Calculated properties

CdInAsS (space group R3m, rhombohedral)
functional: WC
energy of formation: -0.42 eV per atom

TiCu2Ga (space group P63/mmc)
functional: MS0
energy of formation: -0.31 eV per atom

HfTi<sub>3</sub>S<sub>3</sub>Se<sub>5</sub> (space group Pm, monoclinic)
functional: DFT (LDA)
remark: doubtful: it includes the strain energy of another functional's geometry
energy of formation: -1.29 eV per atom

Ga<sub>2</sub>Sb<sub>2</sub>TeS<sub>3</sub>Se<sub>2</sub> (space group P1, triclinic)
functional: MACE-MPA-0 (machine-learned potential)
energy of formation: -0.35 eV per atom

CuIrNi<sub>2</sub>Al<sub>4</sub> (space group Pmm2, orthorhombic)
functional: MS2
energy of formation: -0.62 eV per atom

ordered Cd<sub>0.5</sub>Hg<sub>0.5</sub>S (space group Pmc2<sub>1</sub>, orthorhombic)
functional: DFT-HSE06
energy of formation: -0.48 eV per atom

Ta<sub>4</sub>Mn (space group I4/m, tetragonal)
functional: DFT-HSE06
energy of formation: 0.20 eV per atom

Al<sub>2</sub>PSbO<sub>8</sub> (space group Cmmm, orthorhombic)
functional: r2SCAN+D3(BJ)
energy of formation: -2.45 eV per atom

CoAg7 (space group I4/mmm)
functional: DFT-PBEsol
remark: not the ground state
energy of formation: 0.18 eV per atom

NiAg<sub>2</sub>In<sub>4</sub> (space group R-3m, rhombohedral)
functional: DFT-PBEsol
energy of formation: 0.00 eV per atom

H-phase Ti<sub>2</sub>AlN
functional: DFT-r2SCAN
energy of formation: -1.30 eV per atom

Ti<sub>3</sub>In (space group Pm-3n, cubic)
functional: MACE-MPA-0 (machine-learned potential)
energy of formation: -0.13 eV per atom

PbZn<sub>3</sub>O<sub>4</sub> (space group P-4m2, tetragonal)
functional: DFT-HSE06
energy of formation: -1.27 eV per atom

Rb2YScSe4 (space group P2/m)
functional: PET-OMAD-S (machine-learned potential)
energy of formation: -1.68 eV per atom

Cd<sub>2</sub>Hg<sub>2</sub>ZnS<sub>5</sub> (space group R3m, rhombohedral)
functional: DFT-r2SCAN
energy of formation: -0.60 eV per atom

Sn3Be3Se4Te2 (space group P3m1)
functional: DFT-PBEsol
energy of formation: -0.30 eV per atom

BaSrPt<sub>2</sub>O<sub>6</sub> (space group Amm2, orthorhombic)
functional: DFT-PBEsol
energy of formation: -1.56 eV per atom

La<sub>4</sub>Se<sub>3</sub>SAt<sub>4</sub> (space group Cm, monoclinic)
functional: r2SCAN+rVV10+SOC
remark: doubtful: it includes the strain energy of another functional's geometry
energy of formation: -1.92 eV per atom

K3Cu3As2 (space group R-3m)
functional: DFT (LDA)
energy of formation: -0.30 eV per atom

InGa2AlP4 (space group P3m1)
functional: DFT (LDA)
remark: doubtful: it includes the strain energy of another functional's geometry
energy of formation: -0.39 eV per atom

Ca<sub>3</sub>Sn<sub>2</sub>PbTe<sub>6</sub> (space group C2/m, monoclinic)
functional: DFT-PBEsol
energy of formation: -0.98 eV per atom

Zn<sub>3</sub>MoO<sub>6</sub> (space group R-3, rhombohedral)
functional: DFT-PBEsol
energy of formation: -1.58 eV per atom

SrMgAg<sub>2</sub> (space group R-3m, rhombohedral)
functional: r2SCAN+SOC
energy of formation: -0.24 eV per atom

AgBSe<sub>2</sub> (space group I-42d, tetragonal)
functional: DFT-HSE06
remark: doubtful: it includes the strain energy of another functional's geometry
energy of formation: -0.16 eV per atom